| Crystal | Case | Theory | Remark | Result |
|---|---|---|---|---|
| interstitial hydrogen near the interface between amorphous HfO₂ and the underlying amorphous InGa₃Zn₂O₈ | 0.9 Å into the amorphous InGa3Zn2O8 from interface 1, bonded to 1 O at charge +1, bonded to 1 O at charge -1 | HSE06 hybrid DFT | one site in one model; a metastable level; the glass itself may hold the carrier; includes a wider rearrangement of the stack; the H stays a proton, with its electrons on the stack's own atoms; this method missed its lab check | E_t − E_v (0/-1), a-InGa₃Zn₂O₈ 2.80 eV; depth of the (0/-1) defect level below the conduction band edge of amorphous InGa₃Zn₂O₈ 0.07 eV; E_t − E_v (0/-1), a-HfO₂ 2.26 eV; depth of the (0/-1) defect level below the conduction band edge of amorphous HfO₂ 3.29 eV |
| missing O atom near the interface of amorphous Al₂O₃ with amorphous InGa₃Zn₂O₈ | 5.2 Å into the amorphous Al2O3 from interface 1, at a site bonded to 4 Al | TASK | one site in one model; one charge is only metastable; the same calculation in HSE06 missed its lab check | E_t − E_v (+1/0), a-InGa₃Zn₂O₈ 3.14 eV |